Calculated properties

palladium ditelluride in #205 by DFT-r2SCAN => permittivity at 633 nm (ε1) -6.5, permittivity at 633 nm (ε2) 18
Cu2AuZn in #119 by DFT-r2SCAN => volume 13.5 Å³ per atom